## NiPS (Pmn21)
r2SCAN meta-GGA results
Fermi-level DOS projected onto Ni 3d orbitals (per eV per Ni atom): 0.74
Fermi-level DOS projected onto P 3p orbitals (per eV per P atom): 0.32
Fermi-level DOS projected onto S 3p orbitals (per eV per S atom): 0.23

## CsSrScBr6 (P-31c)
r2SCAN+rVV10 results
valence-band hole effective mass within the ab plane: 18 mₑ
hole mass parallel to the c-axis: 21 mₑ

## Cu7Ti10S20 (Cm)
r2SCAN meta-GGA results
Cu 3d orbital occupancy per atom: 9.7
barycentre of the filled part of the Cu 3d band referenced to the Fermi energy: -2.95 eV
Ti 3d orbital occupancy per atom: 2.8
barycentre of the filled part of the Ti 3d band referenced to the Fermi energy: -3.30 eV
S 3p orbital occupancy per atom: 4.7
barycentre of the filled part of the S 3p band referenced to the Fermi energy: -4.35 eV

## ordered CaMg0.5Zn4.5 (R-3m)
r2SCAN meta-GGA results
calculated bandgap energy: 0.00 eV

## Sc6GeS3 (P21/m)
r2SCAN meta-GGA results
ωp: 1.86 eV
root mean square (RMS) electron velocity on the Fermi surface: 1.94 ×10⁵ m/s
ρ0λ product: 29.7 ×10⁻¹⁶ Ω m²
ħω_p,min: 1.73 eV
ωp,max: 1.94 eV
best-axis ρλ: 27.8 ×10⁻¹⁶ Ω m²

## TiNi2Zn3 (Fd-3m)
r2SCAN meta-GGA results
bulk modulus B: 128 GPa

## VNi6Ir2 (C2/m)
r2SCAN meta-GGA results
size of the spin moment per vanadium atom with spin-orbit interaction included: 0.34 μ_B
size of the spin moment per nickel atom with spin-orbit interaction included: 0.62 μ_B
size of the spin moment per iridium atom with spin-orbit interaction included: 0.29 μ_B
total spin magnetization with SOC: 3.61 μB per formula unit

## CsFe(SO4)2 (P-3)
r2SCAN+U results
Curie-Weiss temperature θCW: -27 K

## Ba2BiFeO6 (Fm-3m)
r2SCAN+U results
net magnetization: 0.00 Bohr magnetons per atom

## BaReH9 (P63/mmc)
r2SCAN shifted to the HSE06 gap results
ordinary refractive index at 589 nm: 1.94
refractive index along the c axis at 589 nm: 2.00

## Mo3Al4Ge2 (C2)
r2SCAN meta-GGA results
germanium electric field gradient (Vzz): -6.33 ×10²¹ V/m²
(Vxx − Vyy)/Vzz at the Ge site: 0.18
modulus of the germanium nuclear quadrupole coupling e²Qq/h: 30.0 MHz
maximum germanium nuclear quadrupole resonance (NQR) frequency: 4.99 MHz

## BaSr4Al5Sn (P-6m2)
r2SCAN meta-GGA results
average Bader charge of Ba: 1.03 e
average Bader charge of Sr: 1.25 e
average Bader charge of Al: -0.76 e
average Bader charge of Sn: -2.21 e

## Fr4NpF10 (I4/m)
r2SCAN meta-GGA results
energy separation to the next valence band of the same spin: 0.00 eV
E_VBM − E_VBM(opposite spin): 0.02 eV

## Hf6CuIn2 (P-62m)
r2SCAN meta-GGA results
ωp: 3.86 eV
root mean square (RMS) electron velocity on the Fermi surface: 4.14 ×10⁵ m/s
ρ0λ product: 14.2 ×10⁻¹⁶ Ω m²
ħω_p,min: 1.68 eV
ωp,max: 6.25 eV
best-axis ρλ: 5.61 ×10⁻¹⁶ Ω m²

## RhPt2Zn4 (I4/mmm)
r2SCAN meta-GGA results
ε″ (interband, 0.5 eV): 23
ε″ (interband, 0.75 eV): 20
ε″ (interband, 1 eV): 17
ε″ (interband, 1.25 eV): 20
ε″ (interband, 1.5 eV): 23
ε″ (interband, 2 eV): 20

## Zn3MnF8 (Cm)
r2SCAN+U results
manganese electric field gradient (Vzz): -2.16 ×10²¹ V/m²
(Vxx − Vyy)/Vzz at the Mn site: 0.14
modulus of the manganese nuclear quadrupole coupling e²Qq/h: 17.3 MHz
maximum manganese nuclear quadrupole resonance (NQR) frequency: 5.16 MHz